Calculated properties

Calculations on 2H-WTe₂ (space group P6₃/mmc) with rVV10 yield a volume of 26.6 Å^3/atom.
With HSE12+SOC, we obtain for LuTi2Ga4 (space group I4/mmm) (+1.2% uniaxial strain along [001]) a volume of 17.3 Å^3/atom.
With HISS, we obtain for YPt6Sb (space group P4/mmm) a volume of 16.6 Å^3/atom.
With PET-OMat-S (machine-learned potential), we obtain for Sc₂Si (space group P4/nmm) a volume of 20.3 Å^3/atom.